Computed values

compound	symmetry	system	method	remark	result
Ta,N-codoped polar orthorhombic ZrO2 (Pca2₁) with Ta on 6.25% of cation sites and N on 3.12% of anion sites	-	unstressed, disorder represented by a single Zr30Ta2O62N2 quasirandom cell	r2SCAN meta-GGA	not checked against measurements	mean optical permittivity 5.19
interstitial O in amorphous In-Ga-Zn oxide (In:Ga:Zn = 1:3:2)	-	at a site where it rests at charge 0 as a peroxide ion, with O bonded to Zn at 1.98 Å, Zn at 2.07 Å, and O bonded to Ga at 1.85 Å, Ga at 2.13 Å	HSE06 hybrid DFT	a learned potential made the glass; not checked against measurements, and a related check on crystals missed; a single hole may be bound too weakly; one site in one model; includes a lasting rearrangement of the glass	transition level below conduction band (0/-1) 0.90 eV; transition level below conduction band (-1/-2) 1.39 eV; transition level above valence band (0/-1) 2.04 eV; transition level above valence band (-1/-2) 1.55 eV
the reaction CCNH2* → CCNH* + H* on Ni/Si-terminated NiSi(111)	-	-	harmonic transition-state theory on rev-vdW-DF2	this method missed its lab check on barriers	log10 of the forward rate constant in s⁻¹ (200 °C) 3.7; log10 of the forward rate constant in s⁻¹ (300 °C) 5.3; log10 of the forward rate constant in s⁻¹ (400 °C) 6.5; log10 of the backward rate constant in s⁻¹ (300 °C, per site at unit coverages) 0.8
neutral Fe atom interacting with a neutral Ni atom in vacuum	-	lowest-energy electronic solution found, classical scattering integral over the repulsive part of the pair potential, energy as E_CM	scalar-relativistic PBE0	not checked against measurements	momentum-transfer cross section (at 100 eV) 3.09 Å²; momentum-transfer cross section (at 300 eV) 1.92 Å²; momentum-transfer cross section (at 1000 eV) 1.04 Å²; momentum-transfer cross section (at 3000 eV) 0.558 Å²
rock salt Al0.75Sc0.25N with Ca on 12.5% of the cation sites and compensating vacancies on 4.17% of the N sites	-	stress-free, one quasi-random Al30Sc12Ca6N46 cell	r²SCAN+rVV10	-	effective coordination number of Al 5.4; mean bond length of Al 2.051 Å; effective coordination number of Sc 5.5; mean bond length of Sc 2.174 Å; effective coordination number of Ca 5.1; mean bond length of Ca 2.300 Å
amorphous multicomponent oxide with In, Ga and Zn cations in a mole ratio of 5:1:6	-	O atom (neighbours Zn at 1.94 Å (which has 5 O), In at 2.04 Å (6 O), In at 2.18 Å (4 O); 3.98 Å from the defect) at an O vacancy (charge 0; the missing O was bonded to 2 In, 1 Ga and 1 Zn; nearest metals Ga at 1.6 Å, In at 1.8 Å, Zn at 2.3 Å, In at 2.7 Å and In at 3.5 Å), broadening width 1 eV, energies corrected to reproduce the experimental peak in ZnO	r²SCAN with a full core hole	not checked against measurements; a learned potential made the glass	peak cross-section of the O K-edge absorption (1st of 4 peaks) 0.81 Mb; peak cross-section of the O K-edge absorption (2nd of 4 peaks) 0.79 Mb; peak cross-section of the O K-edge absorption (3rd of 4 peaks) 0.57 Mb; peak cross-section of the O K-edge absorption (4th of 4 peaks) 0.53 Mb
unsupported (-101) nanosheet comprising 16 cationic layers of m-Hf0.5Zr0.5O2 (P21/c)	-	alternating Hf and Zr planes, bare surfaces	r²SCAN on r²SCAN+rVV10 geometries	not checked against measurements	surface energy (mean of both faces) 1.52 J/m2; energy relative to the bulk monoclinic (P21/c) phase 208.0 meV per cation; magnitude of the difference between its faces' vacuum levels 0.00 eV
B-doped wurtzite AlN with B on 4.17% of cation sites	-	(0001) film, +3% biaxial strain, one Al46B2N48 SQS	r²SCAN+rVV10	this method missed its lab check	electromechanical coupling kt² 14.7 %
amorphous In-Ga oxide (In:Ga = 1:1)	-	H atom (neighbours In at 1.95 Å (which has 6 O), In at 2.13 Å (5 O); nearest O at 2.51 and 2.93 Å) at an O vacancy holding two H (charge 0; as two H on metals; the missing O was bonded to 1 In and 2 Ga; nearest metals Ga at 1.9 Å, Ga at 2.0 Å, In at 2.2 Å, In at 3.2 Å and Ga at 3.2 Å)	r2SCAN meta-GGA	such values missed their lab check, which had only other elements; a learned potential made the glass	quadrupole coupling C_Q of ²H 0.028 MHz; field-gradient asymmetry η 0.78
Mo	Im-3m, cubic	B trapped at a vacancy, B in 13-fold Mo coordination	RPBE on rescaled r²SCAN geometries	not checked against measurements	binding energy of interstitial B to the vacancy (positive if they attract, without zero-point energy) 2.35 eV; binding energy of interstitial B to the vacancy (positive if they attract, with zero-point energy from r2SCAN) 2.44 eV
Ta	Im-3m, cubic	substitutional titanium atom (TiTa)	GGA-PBEsol	this method missed its lab check	relaxation volume -1.2 Å³; slope of the formation energy with tensile biaxial strain in the (110) plane 15 meV/%; slope of the formation energy with tensile strain under uniaxial stress along [100] 4 meV/%
clean (110) facet of W	-	H2O adsorbed on a full inhibitor layer of trimethoxy(propyl)silane (bound by Si(nPr)(OMe)3 → SiC5H13O2* + CH2O* + ½ H2; 2.0 per nm²), lateral cell area 1.48 nm², under 10 Pa of gas	transition-state theory on rev-vdW-DF2//r²SCAN+rVV10	r2SCAN+rVV10 missed its lab check on layers' densities and losses; the reference surface relaxed to a lower form	log10 of the equilibrium fractional coverage by the intact molecule, ignoring reactions (250 °C) -10.5
low-density non-crystalline InGaZnO4 (mass density 4.75 g/cm³)	-	O atom (bonded to 1 In, 1 Ga and 1 Zn; 2.66 Å from the defect) at an O vacancy holding one H (charge -1; as H on metal; the missing O was bonded to 2 In and 1 Ga; nearest metals Ga at 1.9 Å, In at 2.0 Å, In at 2.2 Å, Zn at 3.3 Å and Zn at 3.4 Å)	HSE06 on r²SCAN geometries	such values missed their lab check; a learned potential made the glass; the structure isn't a minimum in HSE06; metals trap two of the electrons, and in HSE06 such forms are almost never as stable as charge +1	quadrupole coupling C_Q of ¹⁷O 5.64 MHz
α-cristobalite SiO2(101) with 4.9 single silanols per nm²	-	reaction O-AlEt2* + H2O + H2O → O-AlEt(OH)* + C2H6 + H2O (co-reactant's ligand exchange; following O-H* + AlEt3 → O-AlEt2* + C2H6; the grafted Al is bonded to one O and one OH of the surface), 1.63 nm² cell	transition-state theory on ωB97M-V//r²SCAN+rVV10	r2SCAN+rVV10 missed its lab check on barriers	log10 of the rate constant of crossing the barrier in s⁻¹ (from the adsorbed state, 100 °C) 2.0; log10 of the rate constant of crossing the barrier in s⁻¹ (from the adsorbed state, 200 °C) 4.1; log10 of the rate constant of crossing the barrier in s⁻¹ (from the adsorbed state, 300 °C) 5.4; log10 of the rate constant of crossing the barrier in s⁻¹ (from the adsorbed state, 400 °C) 6.4
gas-phase negative ion formation via e⁻ + IrBr3 → IrBr2 + Br⁻	-	-	r²SCAN-D4//ωB97X-D3(BJ)	not checked against measurements	thermochemical threshold energy at 0 K -1.00 eV
monoclinic (P21/c) Hf0.5Zr0.5O2 with Zn on 3.12% of the cation sites and compensating vacancies on 1.56% of the O sites	-	clamped to the polar phase's (001) plane at +2% biaxial strain, in its own lowest orientation, one quasi-random Zr16Hf15ZnO63 cell	r²SCAN+rVV10	-	mean Born effective charge of Zn 2.44 e; mean Born effective charge of Hf 5.16 e; mean Born effective charge of Zr 5.23 e; mean Born effective charge of O -2.60 e